First-principles data

Formula & Case & Method & Remark & Weakening of adsorption relative to the clean surface (positive if weaker) [eV] \\
\hline
HCN adsorbed on silicon-terminated NbSi2(10-12) after deposition of 3.9 at./nm² of silicon & 1.53 nm² cell & r2SCAN+rVV10//rev-vdW-DF2 & the same calculation in rev-vdW-DF2 missed its lab check on clean surfaces; the search may have missed a lower arrangement of the layer; the clean surface was searched harder than the layer & 0.61 \\